Calculated properties

When Ba32Ga12O (P1, no. 1) is calculated with r2SCAN+rVV10, the ΔHf is -0.39 eV/atom. When Rb3Ag11Cd10 (P-6, no. 174) is calculated with r2SCAN+rVV10, the ΔHf is -0.03 eV/atom. When Ca15AgIn31GeO64 (R3m, no. 160) is calculated with r2SCAN, the ΔHf is -2.19 eV/atom. We ran HSE06 on LiCu2SbS4 (I-42m, no. 121) and found that its ΔHf is -0.54 eV/atom. We ran r2SCAN on Ti5PtB8 (Pmmm, no. 47) and found that its ΔHf is -1.07 eV/atom. We ran r2SCAN on Ta2NbSnC2 (P63/mmc, no. 194) and found that its ΔHf is -0.46 eV/atom. We ran r2SCAN on Ti8O15 (C2/m, no. 12) and found that its ΔHf is -3.30 eV/atom. When Ti8O15 (P-1) is measured, the formation enthalpy is -7105 kJ/mol (298 K). When Fe2Pt3Al (P-3m1) is calculated with r2SCAN, the ΔHf is -0.49 eV/atom.